First-principles data

With DFT (r2SCAN), we obtain for CsCdN3O6 (space group R3) a formation energy of -0.73 eV/atom. With RPA@r2SCAN, we obtain for CdHfF6 (space group R-3) (remark: doubtful: it includes the strain energy of another functional's geometry) a formation energy of -3.34 eV/atom. With DFT (r2SCAN), we obtain for ScCrC2 (space group P4/nmm) a formation energy of -0.30 eV/atom. With SevenNet-l3i5 (machine-learned potential), we obtain for UCo6Ge6 (space group P6/mmm) a formation energy of -0.26 eV/atom. With SCAN, we obtain for calcium hafnium nitride (CaHfN2) (space group P4/nmm) (remark: doubtful: it includes the strain energy of another functional's geometry) a formation energy of -1.61 eV/atom. Calculations on TaReTe4 (space group Pmmn) with optB88-vdW (remark: doubtful: it includes the strain energy of another functional's geometry) yield a formation energy of -0.12 eV/atom. Calculations on FrLiHgS2 (space group I-4m2) with hybrid DFT (HSE06) yield a formation energy of -0.94 eV/atom. Calculations on RaAg2SiS4 (space group I222) with PET-MAD-S 1.6 (machine-learned potential) (remark: doubtful: it relaxed to a cell whose proportions differ from the given one's by over 8%) yield a formation energy of -1.07 eV/atom. Calculations on strontium aluminum platinum oxide (SrAl2PtO6) (space group R-3) with DFT-PBEsol yield a formation energy of -2.40 eV/atom. Calculations on Pb5Se6 (space group R-3m) with MACE-MPA-0 (machine-learned potential) (remark: doubtful: it includes the strain energy of another functional's geometry) yield a formation energy of -0.44 eV/atom. With DFT-PBEsol, we obtain for sodium scandium oxide (NaScO2) (space group R-3m) a formation energy of -2.68 eV/atom. With SevenNet-l3i5 (machine-learned potential), we obtain for silver hafnium hydride (Ag3HfH7) (space group Fmm2) (remark: doubtful: it relaxed to a cell whose proportions differ from the given one's by over 8%) a formation energy of 0.26 eV/atom. With DFT (r2SCAN), we obtain for intermetallic LiLuNiSn (space group F-43m) a formation energy of -0.61 eV/atom. With SevenNet-l3i5 (machine-learned potential), we obtain for Rb2Sn2SbBi (space group P3m1) a formation energy of -0.32 eV/atom. Calculations on FePdNi (space group I4mm) with AM05 (remark: doubtful: it includes the strain energy of another functional's geometry) yield a formation energy of -0.02 eV/atom. Calculations on BaAg2SnSe4 (space group P-42c) with MS1 (remark: doubtful: it includes the strain energy of another functional's geometry) yield a formation energy of -0.62 eV/atom.